Relaxed structures from a DFT study of P on In's site near the interface of pseudomorphic In0.5Ga0.5As on InP(001)

They can include metastable forms and reference structures, such as a clean host or a free molecule. Learned potentials proposed many of the starting structures, and made any amorphous part.

A periodic cell (As56Ga24In71P41, charge -2), relaxed in r2SCAN:
192
Lattice="11.8138 0 0 0 11.8138 0 0 0 35.5036" pbc="T T T"
As 4.363 1.562 0.759
As 10.268 1.561 0.757
As 1.523 4.33 0.758
As 7.428 4.329 0.758
As 4.363 7.469 0.757
As 10.27 7.468 0.76
As 1.521 10.235 0.758
As 7.428 10.236 0.758
Ga 2.947 2.95 2.232
Ga 8.855 2.95 2.231
In 5.901 5.905 2.196
In 11.809 5.904 2.198
Ga 2.949 8.857 2.231
Ga 8.854 8.856 2.231
In 5.902 11.811 2.197
In 11.807 11.811 2.195
As 1.597 1.457 3.682
As 7.505 1.456 3.683
As 4.3 4.444 3.681
As 10.208 4.444 3.682
As 1.599 7.363 3.683
As 7.504 7.364 3.682
As 4.301 10.351 3.682
As 10.207 10.351 3.681
In 0.002 2.956 5.137
In 5.908 2.956 5.136
In 0.002 8.863 5.136
In 5.909 8.864 5.138
Ga 2.956 0.002 5.159
Ga 8.862 0.001 5.162
Ga 2.955 5.908 5.163
Ga 8.863 5.909 5.159
As 4.322 1.477 6.614
As 10.229 1.478 6.615
As 1.591 4.432 6.617
As 7.498 4.435 6.612
As 4.322 7.385 6.615
As 10.229 7.384 6.614
As 1.593 10.341 6.612
As 7.498 10.34 6.618
In 0.012 0.009 8.096
In 5.917 0.01 8.1
Ga 2.964 2.959 8.078
Ga 8.869 2.963 8.075
In 0.009 5.916 8.1
In 5.918 5.916 8.098
Ga 2.963 8.869 8.076
Ga 8.872 8.867 8.078
As 7.515 1.5 9.549
As 4.324 4.428 9.549
As 1.608 7.404 9.55
As 10.234 10.335 9.548
As 1.607 1.494 9.553
As 10.227 4.429 9.552
As 7.515 7.401 9.553
As 4.321 10.336 9.552
Ga 2.968 0.011 11.018
Ga 8.881 0.014 11
In 0.015 2.966 11.039
In 5.921 2.966 11.04
Ga 2.97 5.918 11.008
Ga 8.876 5.918 11.017
In 0.018 8.872 11.04
In 5.923 8.873 11.039
As 4.333 1.471 12.489
As 10.245 1.463 12.482
As 1.606 4.465 12.482
As 7.51 4.461 12.49
As 4.335 7.372 12.482
As 10.243 7.377 12.487
As 1.608 10.365 12.493
As 7.516 10.379 12.472
Ga 2.97 2.972 13.93
Ga 8.883 2.962 13.925
Ga 2.982 8.871 13.933
Ga 8.881 8.89 13.919
In 0.026 0.018 14.006
In 5.933 0.016 13.993
In 0.022 5.922 13.999
In 5.928 5.928 14.004
As 1.636 1.528 15.428
As 7.526 1.53 15.424
As 4.326 4.409 15.424
As 10.235 4.403 15.412
As 1.621 7.437 15.425
As 7.529 7.459 15.409
As 4.345 10.309 15.417
As 10.235 10.319 15.425
Ga 8.884 5.941 16.827
Ga 3.004 0.011 16.859
Ga 8.882 0.02 16.864
In 0.011 2.954 16.937
Ga 2.974 5.923 16.86
In 5.937 2.981 16.951
In 0.038 8.896 16.953
In 5.94 8.884 16.956
As 1.561 4.536 18.338
As 7.485 4.582 18.321
As 4.383 7.299 18.349
As 10.289 7.307 18.328
As 1.574 10.49 18.348
As 4.43 1.372 18.366
As 10.281 1.385 18.357
As 7.488 10.457 18.374
In 2.979 2.947 19.895
In 8.865 2.981 19.913
In 0.018 5.934 19.94
In 2.972 8.895 19.906
In 5.979 0.021 20.037
In 5.932 5.918 19.959
In 8.902 8.867 19.951
In 11.791 11.807 20.003
P 1.488 1.509 21.396
P 4.453 4.404 21.391
P 10.359 4.445 21.389
P 1.5 7.41 21.39
P 7.366 7.433 21.42
P 4.473 10.31 21.428
P 7.448 1.567 21.47
P 10.368 10.31 21.451
P 9.392 0.576 22.266
In 2.979 5.914 22.839
In 2.965 0.006 22.851
In 5.879 2.945 22.924
In 0.001 2.968 22.883
In 8.864 5.925 22.85
In 11.805 8.816 22.894
In 5.989 8.939 23.002
P 10.254 1.455 24.211
P 7.541 10.497 24.232
P 1.498 4.455 24.344
P 7.371 4.454 24.346
P 4.43 7.392 24.345
P 1.473 10.334 24.33
P 4.425 1.441 24.386
P 10.306 7.378 24.382
In 11.712 11.773 25.736
In 2.926 2.932 25.814
In 8.804 2.898 25.775
In 5.882 5.91 25.826
In 11.79 5.886 25.814
In 2.937 8.851 25.815
In 8.74 8.903 25.758
In 5.95 11.693 25.762
P 1.4 1.442 27.243
P 7.338 1.442 27.284
P 4.407 4.413 27.297
P 10.303 4.383 27.265
P 1.451 7.37 27.295
P 7.364 7.37 27.308
P 4.404 10.327 27.302
P 10.293 10.306 27.277
In 11.785 2.93 28.742
In 8.842 5.877 28.745
In 11.781 8.853 28.748
In 2.903 11.805 28.73
In 8.843 11.806 28.745
In 5.886 2.93 28.754
In 2.932 5.895 28.761
In 5.879 8.845 28.758
P 4.385 1.466 30.231
P 10.31 1.47 30.247
P 1.454 4.402 30.235
P 7.369 4.402 30.244
P 10.309 7.371 30.237
P 1.453 10.318 30.241
P 7.369 10.32 30.239
P 4.402 7.377 30.252
In 2.931 2.941 31.727
In 8.839 2.937 31.735
In 5.89 5.89 31.692
In 11.793 5.893 31.687
In 8.839 8.847 31.723
In 2.928 8.851 31.73
In 5.879 11.802 31.681
In 11.791 11.8 31.695
P 1.451 1.441 33.2
P 7.352 1.437 33.198
P 4.415 4.438 33.198
P 10.324 4.44 33.199
P 1.449 7.346 33.199
P 7.36 7.348 33.198
P 4.416 10.349 33.197
P 10.321 10.344 33.2
In 5.892 2.946 34.648
In 11.8 2.946 34.649
In 5.893 8.853 34.645
In 11.799 8.852 34.648
In 2.941 5.9 34.698
In 8.848 5.899 34.7
In 2.94 11.806 34.7
In 8.844 11.805 34.697

A periodic cell (As56Ga24In71P41, charge -1, net moment 1 μB), relaxed in r2SCAN:
192
Lattice="11.8138 0 0 0 11.8138 0 0 0 35.5036" pbc="T T T"
As 4.364 1.563 0.76
As 10.268 1.56 0.756
As 1.524 4.33 0.759
As 7.429 4.329 0.758
As 4.364 7.469 0.757
As 10.271 7.47 0.761
As 1.523 10.235 0.759
As 7.43 10.236 0.759
Ga 8.854 2.949 2.232
Ga 2.948 2.95 2.233
In 5.902 5.904 2.197
In 11.81 5.904 2.198
Ga 2.948 8.856 2.232
Ga 8.854 8.857 2.233
In 5.902 11.81 2.198
In 11.808 11.811 2.196
As 1.597 1.456 3.683
As 7.505 1.456 3.683
As 4.301 4.445 3.683
As 10.208 4.444 3.682
As 1.599 7.364 3.683
As 7.505 7.364 3.683
As 4.301 10.351 3.682
As 10.208 10.352 3.683
In 0 2.955 5.136
In 5.907 2.955 5.136
In 0 8.862 5.136
In 5.907 8.862 5.137
Ga 2.954 0 5.162
Ga 8.861 0.001 5.163
Ga 2.954 5.907 5.164
Ga 8.861 5.907 5.162
As 4.321 1.478 6.617
As 10.227 1.479 6.617
As 1.59 4.431 6.618
As 7.497 4.432 6.616
As 4.321 7.386 6.617
As 10.227 7.385 6.616
As 1.591 10.338 6.616
As 7.497 10.339 6.618
In 0.007 0.006 8.096
In 5.914 0.007 8.099
Ga 2.959 2.958 8.078
Ga 8.866 2.96 8.078
In 0.006 5.914 8.098
In 5.914 5.913 8.097
Ga 2.959 8.866 8.078
Ga 8.867 8.866 8.079
As 1.604 1.492 9.553
As 7.512 1.495 9.553
As 4.319 4.427 9.551
As 10.224 4.428 9.552
As 1.604 7.4 9.553
As 7.511 7.399 9.553
As 4.318 10.335 9.553
As 10.228 10.335 9.551
Ga 2.965 0.009 11.015
Ga 8.876 0.013 11.011
In 0.011 2.964 11.035
In 5.918 2.965 11.037
Ga 2.965 5.917 11.012
Ga 8.871 5.917 11.015
In 0.013 8.872 11.037
In 5.918 8.871 11.036
As 4.331 1.47 12.488
As 10.241 1.469 12.49
As 1.602 4.459 12.485
As 7.507 4.46 12.49
As 4.331 7.374 12.488
As 10.238 7.377 12.487
As 1.603 10.365 12.491
As 7.511 10.37 12.48
Ga 2.968 2.968 13.929
Ga 8.878 2.969 13.931
Ga 2.973 8.873 13.933
Ga 8.877 8.882 13.924
In 0.023 0.017 14.003
In 5.928 0.015 13.992
In 0.017 5.92 13.994
In 5.924 5.924 14.001
As 1.631 1.526 15.43
As 7.525 1.527 15.422
As 4.322 4.407 15.423
As 10.229 4.414 15.423
As 1.616 7.432 15.422
As 7.524 7.449 15.418
As 4.335 10.312 15.42
As 10.23 10.318 15.422
Ga 8.882 5.946 16.849
Ga 3.001 0.016 16.862
Ga 8.881 0.02 16.859
In 0.013 2.962 16.933
In 5.931 2.974 16.94
Ga 2.97 5.921 16.856
In 0.025 8.885 16.94
In 5.93 8.88 16.953
As 10.286 1.387 18.347
As 1.559 4.542 18.34
As 7.471 4.574 18.326
As 4.378 7.295 18.348
As 1.579 10.465 18.335
As 4.425 1.376 18.37
As 10.281 7.325 18.353
As 7.48 10.459 18.363
In 2.979 2.957 19.896
In 8.87 2.986 19.899
In 0.015 5.934 19.943
In 2.976 8.887 19.912
In 0.013 -0.001 19.966
In 5.968 0.005 20.028
In 5.929 5.925 19.963
In 8.877 8.893 19.965
P 1.493 1.513 21.392
P 4.458 4.404 21.397
P 10.36 4.44 21.389
P 1.481 7.425 21.397
P 7.365 7.435 21.426
P 4.469 10.306 21.43
P 7.457 1.542 21.468
P 10.36 10.367 21.462
P 9.484 0.65 22.198
In 2.966 0.006 22.85
In 2.973 5.92 22.841
In 8.865 5.923 22.849
In 5.885 2.937 22.932
In 0.014 2.974 22.884
In 11.793 8.834 22.915
In 5.984 8.936 23.007
P 10.259 1.431 24.203
P 7.543 10.499 24.214
P 1.498 4.455 24.345
P 7.373 4.453 24.341
P 4.429 7.386 24.344
P 1.484 10.332 24.333
P 4.425 1.438 24.383
P 10.301 7.378 24.38
In 2.933 2.933 25.816
In 8.795 2.894 25.773
In 5.883 5.907 25.828
In 11.791 5.891 25.816
In 2.943 8.845 25.823
In 8.741 8.911 25.755
In 5.957 11.694 25.757
In 11.732 11.757 25.753
P 1.406 1.446 27.241
P 7.341 1.437 27.282
P 4.41 4.412 27.297
P 10.306 4.376 27.252
P 1.453 7.368 27.296
P 7.367 7.373 27.297
P 4.414 10.326 27.295
P 10.293 10.304 27.279
In 11.786 2.929 28.746
In 8.843 5.875 28.737
In 2.911 11.802 28.73
In 5.89 2.929 28.756
In 2.934 5.893 28.766
In 5.883 8.843 28.761
In 11.784 8.851 28.753
In 8.846 11.805 28.752
P 4.389 1.466 30.229
P 10.312 1.47 30.246
P 1.456 4.4 30.234
P 7.372 4.403 30.239
P 10.309 7.366 30.231
P 1.458 10.317 30.237
P 7.372 10.318 30.239
P 4.405 7.376 30.25
In 2.934 2.939 31.73
In 8.843 2.941 31.736
In 5.894 5.891 31.693
In 11.796 5.893 31.689
In 8.843 8.844 31.725
In 2.933 8.852 31.732
In 5.883 11.802 31.683
In 11.797 11.8 31.695
P 1.455 1.441 33.2
P 7.356 1.439 33.195
P 4.42 4.439 33.196
P 10.328 4.442 33.2
P 1.453 7.347 33.196
P 7.363 7.348 33.198
P 10.326 10.344 33.196
P 4.42 10.35 33.197
In 5.894 2.945 34.649
In 5.896 8.853 34.647
In 11.801 8.851 34.649
In 11.802 2.946 34.651
In 2.942 5.899 34.698
In 8.85 5.899 34.703
In 2.942 11.807 34.703
In 8.846 11.803 34.696

A periodic cell (As56Ga24In71P41, charge -1, net moment 1 μB), relaxed in r2SCAN:
192
Lattice="11.8138 0 0 0 11.8138 0 0 0 35.5036" pbc="T T T"
As 4.383 1.579 0.758
As 10.289 1.579 0.759
As 1.541 4.345 0.757
As 7.447 4.345 0.76
As 4.381 7.484 0.759
As 10.29 7.485 0.758
As 1.541 10.251 0.76
As 7.45 10.254 0.756
In 0.003 0.004 2.197
In 5.911 0.003 2.196
Ga 2.957 2.958 2.232
Ga 8.865 2.957 2.233
In 0.004 5.91 2.196
In 5.909 5.91 2.198
Ga 2.958 8.864 2.233
Ga 8.865 8.866 2.232
As 1.604 1.463 3.682
As 7.511 1.462 3.683
As 4.307 4.451 3.684
As 10.214 4.45 3.683
As 1.604 7.369 3.683
As 7.511 7.37 3.681
As 4.308 10.358 3.682
As 10.214 10.358 3.684
In 5.905 2.952 5.136
In 11.812 2.952 5.137
In 5.905 8.859 5.136
In 11.812 8.859 5.136
Ga 2.952 0 5.162
Ga 8.859 0 5.163
Ga 2.952 5.907 5.163
Ga 8.859 5.907 5.162
As 4.315 1.476 6.616
As 10.222 1.476 6.618
As 1.585 4.429 6.617
As 7.492 4.429 6.616
As 4.316 7.383 6.618
As 10.222 7.382 6.616
As 1.585 10.336 6.617
As 7.492 10.335 6.617
Ga 2.947 2.949 8.079
Ga 8.853 2.949 8.079
In 5.9 5.901 8.098
In 11.806 5.902 8.097
Ga 2.947 8.857 8.079
Ga 8.854 8.855 8.078
In 5.899 11.808 8.096
In 11.806 11.808 8.099
As 1.588 1.48 9.553
As 7.492 1.48 9.551
As 4.303 4.415 9.553
As 10.209 4.416 9.553
As 1.588 7.388 9.551
As 7.496 7.387 9.553
As 4.302 10.323 9.553
As 10.209 10.32 9.553
In 5.893 2.943 11.037
In 11.802 2.944 11.037
Ga 2.941 5.899 11.013
Ga 8.849 5.898 11.015
In 11.802 8.849 11.037
In 5.895 8.851 11.036
Ga 2.941 11.806 11.015
Ga 8.844 11.802 11.011
As 4.303 1.45 12.491
As 10.209 1.444 12.48
As 1.575 4.44 12.488
As 7.482 4.438 12.487
As 4.305 7.356 12.486
As 10.213 7.354 12.491
As 1.576 10.345 12.488
As 7.479 10.345 12.491
Ga 2.934 2.942 13.933
Ga 8.844 2.934 13.924
Ga 2.938 8.848 13.929
Ga 8.843 8.846 13.932
In 5.89 5.895 13.994
In 11.797 5.891 14.002
In 5.884 11.798 14.003
In 11.792 11.8 13.992
As 1.571 1.503 15.42
As 7.491 1.497 15.422
As 4.29 4.383 15.423
As 10.197 4.366 15.418
As 1.585 7.408 15.423
As 7.492 7.4 15.423
As 4.276 10.289 15.43
As 10.195 10.288 15.423
In 5.881 2.93 16.94
Ga 2.937 5.894 16.856
Ga 8.838 5.868 16.851
In 11.79 8.841 16.941
In 5.895 8.854 16.933
Ga 2.905 11.798 16.861
Ga 8.839 11.796 16.859
In 11.79 2.934 16.954
As 4.327 1.351 18.334
As 1.529 4.521 18.348
As 10.249 7.241 18.327
As 4.349 7.273 18.339
As 7.435 10.428 18.348
As 10.241 1.355 18.365
As 7.44 4.488 18.356
As 1.483 10.439 18.369
In 2.93 2.928 19.913
In 5.892 5.881 19.944
In 8.852 8.83 19.901
In 2.927 8.857 19.895
In 5.891 0 19.964
In 8.843 2.918 19.968
In 11.791 5.889 19.963
In 11.754 11.807 20.029
P 1.437 1.509 21.43
P 4.426 4.39 21.397
P 10.354 4.38 21.427
P 1.45 7.408 21.396
P 7.361 7.376 21.389
P 4.412 10.302 21.392
P 7.354 1.446 21.464
P 10.266 10.273 21.469
P 8.234 11.17 22.198
In 2.935 5.895 22.841
In 8.854 5.892 22.85
In 5.925 2.981 22.917
In 5.892 8.843 22.884
In 0.024 8.877 22.929
In 2.94 11.808 22.85
In 11.736 2.878 23.007
P 10.177 1.315 24.214
P 7.458 10.389 24.202
P 4.42 1.483 24.334
P 1.476 4.429 24.343
P 4.409 7.361 24.345
P 10.347 7.363 24.34
P 7.419 4.437 24.381
P 1.481 10.376 24.383
In 5.986 0.059 25.755
In 11.763 0.12 25.757
In 8.979 2.903 25.755
In 2.961 2.971 25.823
In 0.022 5.908 25.828
In 5.928 5.924 25.816
In 2.972 8.882 25.816
In 8.925 8.924 25.77
P 7.414 7.441 27.25
P 4.498 10.369 27.242
P 1.491 1.489 27.295
P 7.426 1.512 27.279
P 4.452 4.447 27.296
P 10.352 4.442 27.297
P 1.495 7.402 27.297
P 10.378 10.378 27.282
In 2.994 0.013 28.73
In 8.876 5.941 28.736
In 5.933 8.886 28.745
In 8.873 0.01 28.752
In 0.021 2.972 28.761
In 5.935 2.964 28.753
In 2.97 5.921 28.766
In 0.015 8.886 28.756
P 4.447 1.498 30.237
P 10.347 1.497 30.239
P 7.41 4.45 30.23
P 4.449 7.415 30.233
P 10.346 7.412 30.238
P 1.516 10.349 30.228
P 7.406 10.345 30.246
P 1.5 4.439 30.251
In 0.021 0.013 31.683
In 5.922 0.014 31.695
In 2.972 2.962 31.732
In 8.876 2.971 31.724
In 0.01 5.923 31.692
In 5.923 5.922 31.688
In 2.971 8.875 31.729
In 8.876 8.874 31.736
P 1.485 1.464 33.197
P 7.392 1.47 33.196
P 4.452 4.467 33.196
P 10.355 4.467 33.198
P 1.485 7.375 33.195
P 7.39 7.372 33.199
P 4.45 10.373 33.2
P 10.363 10.375 33.195
In 0.009 2.962 34.647
In 5.917 2.963 34.648
In 0.011 8.87 34.648
In 2.962 0.008 34.703
In 8.873 0.011 34.696
In 2.963 5.916 34.698
In 8.869 5.915 34.703
In 5.917 8.869 34.65

A periodic cell (As56Ga24In71P41), relaxed in r2SCAN:
192
Lattice="11.8138 0 0 0 11.8138 0 0 0 35.5036" pbc="T T T"
As 4.37 1.575 0.76
As 10.272 1.575 0.758
As 1.527 4.343 0.758
As 7.434 4.341 0.76
As 4.368 7.482 0.758
As 10.277 7.482 0.76
As 1.527 10.247 0.76
As 7.434 10.253 0.758
In 5.902 0.005 2.202
In 11.807 0.004 2.2
Ga 2.949 2.958 2.235
Ga 8.855 2.957 2.236
In 5.902 5.912 2.201
In 11.81 5.911 2.202
Ga 2.95 8.863 2.236
Ga 8.857 8.866 2.234
As 1.601 1.46 3.682
As 7.508 1.46 3.684
As 4.304 4.448 3.683
As 10.21 4.447 3.683
As 1.602 7.367 3.684
As 7.509 7.368 3.682
As 4.304 10.354 3.683
As 10.211 10.355 3.684
In 0 2.953 5.138
In 5.907 2.954 5.138
In 0 8.86 5.138
In 5.907 8.86 5.138
Ga 2.953 -0.001 5.164
Ga 8.861 -0.001 5.165
Ga 2.954 5.906 5.164
Ga 8.861 5.906 5.164
As 4.323 1.473 6.618
As 10.229 1.472 6.618
As 1.592 4.425 6.617
As 7.5 4.425 6.619
As 4.322 7.38 6.617
As 10.23 7.38 6.617
As 1.593 10.332 6.618
As 7.5 10.332 6.618
Ga 2.958 2.948 8.078
Ga 8.866 2.946 8.08
In 0.006 5.902 8.097
In 5.911 5.902 8.096
Ga 2.959 8.854 8.079
Ga 8.866 8.854 8.078
In 0.004 11.808 8.096
In 5.913 11.809 8.098
As 1.605 1.476 9.551
As 7.515 1.473 9.557
As 4.319 4.413 9.552
As 10.227 4.412 9.553
As 1.606 7.382 9.555
As 7.512 7.383 9.551
As 4.32 10.319 9.552
As 10.227 10.318 9.554
In 0.01 2.943 11.032
In 5.917 2.944 11.03
Ga 2.964 5.895 11.015
Ga 8.87 5.897 11.01
In 0.011 8.85 11.035
In 5.918 8.851 11.031
Ga 2.963 11.803 11.01
Ga 8.874 11.799 11.018
As 4.331 1.446 12.484
As 10.245 1.444 12.492
As 1.603 4.429 12.491
As 7.509 4.434 12.485
As 4.335 7.353 12.489
As 10.239 7.351 12.488
As 1.604 10.341 12.489
As 7.511 10.333 12.493
Ga 2.97 2.934 13.928
Ga 8.875 2.938 13.921
Ga 2.972 8.848 13.926
Ga 8.879 8.838 13.935
In 0.011 5.888 13.991
In 5.925 5.893 13.991
In 0.023 11.798 14
In 5.92 11.798 13.985
As 1.639 1.486 15.437
As 7.519 1.499 15.413
As 4.325 4.377 15.421
As 10.227 4.37 15.423
As 1.619 7.4 15.412
As 7.534 7.382 15.435
As 4.33 10.287 15.425
As 10.224 10.291 15.424
Ga 2.97 5.89 16.84
Ga 8.866 11.808 16.849
In 0.014 2.921 16.926
In 5.926 2.936 16.93
Ga 8.883 5.864 16.876
In 0.021 8.842 16.919
In 5.939 8.847 16.926
Ga 2.996 11.791 16.879
As 10.316 1.317 18.345
As 1.564 4.503 18.326
As 4.394 7.259 18.325
As 10.289 7.266 18.334
As 1.557 10.423 18.339
As 7.507 10.395 18.346
As 4.431 1.351 18.389
As 7.476 4.465 18.389
In 2.959 2.927 19.895
In 8.938 2.879 19.929
In 0.028 5.895 19.922
In 5.93 5.899 19.946
In 2.966 8.832 19.87
In 9.001 8.906 19.949
In 5.983 11.739 19.982
In 11.762 11.673 20.003
P 1.447 1.464 21.356
P 4.423 4.418 21.383
P 10.335 4.432 21.391
P 1.477 7.402 21.38
P 7.41 7.426 21.356
P 4.412 10.322 21.39
P 10.2 10.446 21.535
P 7.449 1.429 21.562
In 11.771 2.912 22.821
In 2.944 5.917 22.847
In 5.949 8.903 22.82
In 11.756 8.915 22.761
In 2.929 0.02 22.857
In 5.874 2.985 22.906
In 8.839 5.93 22.859
P 8.082 0.783 23.633
P 10.16 1.4 24.264
P 1.43 4.415 24.32
P 4.448 7.429 24.32
P 10.354 7.4 24.3
P 1.455 10.322 24.299
P 7.464 10.516 24.261
P 4.396 1.485 24.35
P 7.371 4.466 24.351
In 5.875 0.023 25.839
In 2.917 2.967 25.811
In 8.835 2.988 25.843
In 5.892 5.944 25.812
In 11.798 5.924 25.797
In 2.935 8.877 25.795
In 8.918 8.911 25.757
In 11.761 11.757 25.758
P 1.395 1.482 27.235
P 7.377 7.463 27.235
P 7.358 1.499 27.312
P 4.41 4.452 27.276
P 10.327 4.468 27.295
P 1.466 7.393 27.275
P 4.395 10.349 27.292
P 10.318 10.357 27.312
In 2.899 0.025 28.739
In 8.835 5.962 28.741
In 8.832 0.028 28.786
In 5.879 2.981 28.772
In 11.788 2.97 28.762
In 2.939 5.921 28.764
In 5.889 8.886 28.761
In 11.809 8.865 28.765
P 4.386 1.498 30.224
P 10.318 1.503 30.248
P 1.468 4.432 30.236
P 7.375 4.46 30.224
P 4.415 7.406 30.235
P 10.316 7.41 30.24
P 1.464 10.345 30.239
P 7.37 10.342 30.248
In 5.878 0.019 31.691
In 11.799 0.013 31.705
In 2.936 2.966 31.742
In 8.841 2.982 31.732
In 5.894 5.925 31.702
In 11.798 5.917 31.695
In 2.944 8.876 31.736
In 8.847 8.876 31.746
P 1.459 1.463 33.202
P 7.36 1.471 33.184
P 4.425 4.464 33.195
P 10.331 4.466 33.198
P 1.46 7.371 33.19
P 7.367 7.371 33.202
P 4.424 10.372 33.198
P 10.332 10.372 33.202
In 2.943 0.009 34.711
In 8.843 0.016 34.7
In 5.896 2.964 34.654
In 11.802 2.963 34.655
In 2.942 5.917 34.704
In 8.851 5.917 34.711
In 5.897 8.872 34.656
In 11.806 8.868 34.654

A periodic cell (As56Ga24In71P41), relaxed in r2SCAN:
192
Lattice="11.8138 0 0 0 11.8138 0 0 0 35.5036" pbc="T T T"
As 4.379 1.567 0.76
As 10.285 1.562 0.758
As 1.538 4.333 0.757
As 7.442 4.332 0.76
As 4.378 7.472 0.758
As 10.286 7.473 0.76
As 1.536 10.239 0.759
As 7.447 10.24 0.758
Ga 8.863 2.948 2.234
Ga 2.956 2.951 2.236
In 0.004 5.903 2.2
In 5.909 5.904 2.202
Ga 2.957 8.857 2.235
Ga 8.864 8.857 2.236
In 0.003 11.809 2.202
In 5.912 11.81 2.199
As 1.602 1.46 3.683
As 7.509 1.459 3.683
As 4.304 4.448 3.683
As 10.211 4.447 3.682
As 1.602 7.366 3.683
As 7.509 7.367 3.683
As 4.305 10.354 3.682
As 10.211 10.354 3.684
In 5.905 2.954 5.137
In 11.812 2.954 5.137
In 5.906 8.861 5.137
In 11.813 8.861 5.138
Ga 2.952 0.002 5.164
Ga 8.859 0.001 5.164
Ga 2.952 5.909 5.164
Ga 8.859 5.908 5.164
As 4.313 1.483 6.618
As 10.22 1.482 6.618
As 1.583 4.435 6.616
As 7.489 4.435 6.617
As 4.313 7.389 6.617
As 10.22 7.39 6.618
As 1.583 10.342 6.617
As 7.49 10.342 6.617
In 5.902 0.006 8.096
In 11.806 0.005 8.097
Ga 2.947 2.961 8.078
Ga 8.853 2.96 8.077
In 5.9 5.912 8.096
In 11.808 5.912 8.095
Ga 2.947 8.867 8.077
Ga 8.854 8.868 8.079
As 1.586 1.495 9.552
As 7.492 1.496 9.554
As 4.3 4.433 9.554
As 10.207 4.432 9.551
As 1.587 7.401 9.552
As 7.492 7.402 9.552
As 4.301 10.339 9.551
As 10.204 10.342 9.556
Ga 2.943 0.011 11.01
Ga 8.846 0.016 11.018
In 5.895 2.965 11.034
In 11.801 2.964 11.03
Ga 2.942 5.92 11.015
Ga 8.849 5.918 11.01
In 5.895 8.872 11.031
In 11.803 8.871 11.029
As 4.301 1.474 12.489
As 10.208 1.482 12.493
As 1.571 4.461 12.488
As 7.481 4.464 12.488
As 4.303 7.385 12.491
As 10.21 7.381 12.484
As 1.575 10.369 12.483
As 7.474 10.371 12.492
Ga 2.934 2.967 13.925
Ga 8.841 2.977 13.935
Ga 2.936 8.881 13.927
Ga 8.845 8.876 13.92
In 5.883 0.017 14
In 11.8 0.017 13.985
In 5.895 5.927 13.99
In 11.795 5.922 13.99
As 1.577 1.528 15.425
As 7.495 1.524 15.424
As 4.286 4.415 15.411
As 10.186 4.433 15.434
As 1.58 7.438 15.42
As 7.493 7.445 15.423
As 4.267 10.329 15.436
As 10.2 10.317 15.413
Ga 8.853 0.007 16.85
Ga 2.935 5.926 16.84
Ga 2.91 0.024 16.879
In 5.884 2.974 16.919
In 11.78 2.968 16.924
Ga 8.838 5.951 16.876
In 5.891 8.893 16.924
In 11.793 8.88 16.929
As 4.348 1.393 18.339
As 10.213 1.421 18.345
As 7.43 4.55 18.334
As 1.512 4.556 18.324
As 4.341 7.312 18.326
As 7.402 10.498 18.344
As 10.244 7.349 18.388
As 1.475 10.464 18.388
In 8.719 2.91 19.948
In 2.938 2.983 19.871
In 5.877 5.92 19.923
In 11.79 5.916 19.946
In 2.946 8.887 19.895
In 8.781 8.936 19.928
In 5.956 0.141 20.002
In 11.737 0.076 19.98
P 1.493 1.494 21.39
P 4.427 4.414 21.38
P 10.309 4.39 21.356
P 1.481 7.399 21.383
P 7.384 7.384 21.391
P 4.458 10.352 21.355
P 7.516 1.372 21.533
P 10.269 10.387 21.559
In 5.961 2.902 22.762
In 11.77 2.913 22.821
In 2.96 5.899 22.847
In 5.947 8.903 22.821
In 8.879 5.885 22.858
In 0.029 8.832 22.906
In 2.976 11.796 22.857
P 9.636 11.034 23.63
P 10.254 1.3 24.261
P 4.449 1.494 24.299
P 1.457 4.387 24.32
P 7.364 4.417 24.301
P 4.474 7.401 24.32
P 1.509 10.331 24.35
P 7.558 10.417 24.263
P 10.347 7.35 24.351
In 5.957 0.059 25.758
In 2.969 2.939 25.796
In 8.8 2.905 25.757
In 0.013 5.873 25.812
In 5.92 5.893 25.797
In 2.987 8.849 25.811
In 8.884 8.829 25.841
In 0.029 11.792 25.838
P 10.342 4.352 27.235
P 4.51 10.333 27.235
P 1.51 1.466 27.292
P 7.4 1.459 27.311
P 4.439 4.423 27.275
P 7.392 7.349 27.294
P 1.495 7.364 27.276
P 10.361 10.316 27.312
In 8.883 5.854 28.74
In 3.005 11.791 28.739
In 0.016 2.93 28.761
In 5.909 2.951 28.764
In 2.966 5.894 28.764
In 0.026 8.834 28.772
In 5.931 8.845 28.762
In 8.887 11.788 28.785
P 4.441 1.47 30.239
P 10.349 1.473 30.248
P 1.49 4.409 30.235
P 7.403 4.405 30.24
P 4.437 7.383 30.235
P 10.344 7.355 30.224
P 1.519 10.317 30.224
P 7.401 10.312 30.248
In 2.961 2.939 31.736
In 8.872 2.94 31.746
In 0.011 5.891 31.701
In 5.921 5.898 31.695
In 2.97 8.849 31.742
In 8.877 8.833 31.732
In 0.027 11.796 31.691
In 5.92 11.802 31.705
P 1.481 1.442 33.198
P 7.388 1.443 33.202
P 4.445 4.444 33.19
P 10.352 4.444 33.202
P 7.388 7.349 33.198
P 1.48 7.351 33.195
P 10.36 10.344 33.184
P 4.446 10.352 33.202
In 0.008 2.942 34.655
In 5.913 2.946 34.653
In 2.963 5.897 34.704
In 8.869 5.898 34.71
In 0.01 8.85 34.653
In 5.917 8.851 34.655
In 2.963 11.806 34.71
In 8.876 11.798 34.7
